DFT results

Compound & Symmetry & Theory & Result & experiment \\
\hline
Ce1 Cl6 Fr2 Rb1 & No. 225 & r2SCAN+U shifted to the HSE06 gap & refractive index at long wavelengths 1.55; electronic permittivity 2.41; refractive index at 589 nm 1.57; Abbe number 57; onset of direct absorption at 1 per μm 5.64 eV; calculated onset above band gap 1.31 eV & - \\
Fe1 O7 P2 & No. 4 & r2SCAN+U shifted to the HSE06 gap & refractive index at long wavelengths 2.75; electronic permittivity 7.58; refractive index at 589 nm 1.41; birefringence at long wavelengths 0.958; birefringence at 589 nm 1.162; onset of direct absorption at 1 per μm 0.83 eV & - \\
Co1 La1 N3 & No. 2 & r2SCAN shifted to the HSE06 gap & refractive index at long wavelengths 2.99; electronic permittivity 8.93; refractive index at 589 nm 3.71; birefringence at long wavelengths 1.389; birefringence at 589 nm 1.971; onset of direct absorption at 1 per μm 1.89 eV & - \\
Ba2 Se3 Zn1 & No. 62 & r2SCAN+rVV10 shifted to the HSE06 gap & refractive index at long wavelengths 2.37; electronic permittivity 5.61; refractive index at 589 nm 2.52; birefringence at long wavelengths 0.041; birefringence at 589 nm 0.052; onset of direct absorption at 1 per μm 2.77 eV & - \\
Br2 I4 Np1 Tl2 & No. 12 & r2SCAN+rVV10 shifted to the HSE06 gap & refractive index at long wavelengths 2.20; electronic permittivity 4.83; refractive index at 589 nm 2.35; birefringence at long wavelengths 0.073; birefringence at 589 nm 0.101; onset of direct absorption at 1 per μm 2.45 eV & - \\
O5 Sr2 Zn3 & No. 71 & r2SCAN shifted to the HSE06 gap & refractive index at long wavelengths 1.99; electronic permittivity 3.95; refractive index at 589 nm 2.05; birefringence at long wavelengths 0.074; birefringence at 589 nm 0.089; onset of direct absorption at 1 per μm 3.21 eV & - \\
Cr1 Cu1 Se4 Sn1 & No. 74 & r2SCAN shifted to the HSE06 gap & refractive index at long wavelengths 3.48; electronic permittivity 12.1; refractive index at 589 nm 3.91; birefringence at long wavelengths 0.194; birefringence at 589 nm 0.065; onset of direct absorption at 1 per μm 0.68 eV & - \\
rhombohedral zinc germanate & - & r2SCAN shifted to the HSE06 gap & refractive index at long wavelengths 1.74; electronic permittivity 3.04; refractive index at 589 nm 1.77; birefringence at long wavelengths 0.023; birefringence at 589 nm 0.024; Abbe number 34 & refractive index 1.802 (hexagonal, at 589 nm, along c) \\